First-principles data

The Al<sub>Ge</sub> defect (site 3 of 7) in CGe<sub>7</sub> [Pm] (1 out of 28) was studied in r²SCAN, where its a-axis lattice constant equals 6.320 Å, its b-axis lattice constant equals 3.770 Å, its unit-cell edge length c equals 6.636 Å, its avg. dopant–NN distance equals 1.995 Å and its lattice volume change on a per-atom basis equals -0.213 %.

The Ru<sub>Sn</sub>[0] defect in Ru<sub>2</sub>SnZr [P4/mmm] (vs. pure elements, 32 atoms/cell) was studied in r²SCAN, where its E<sub>f</sub> equals 2.23 eV.

Within r²SCAN+D3(BJ), Ta substituting for Mo in Sn2Mo2S7Te [Cm] (1 in 6) (remark: doubtful: it includes the strain energy of another functional's geometry) is found to have an energy of substitution of -1.25 eV.

Within LDA, the (001) surface of CrRh2Te4 [C2/m] (17.8 Å film) (remark: doubtful: it includes the strain energy of another functional's geometry) is found to have an E<sub>surf</sub> of 1.21 J/m².